Simulation summary

BeMgSe2 [#8], Cl-on-Se substitution (Cl_Se) (next to 1 Be), substituted fraction x = 1/24
functional: r2SCAN+D3(BJ)-ATM
net spin moment of the cell: 1 μB
largest spin moment on one atom: 0.187 μB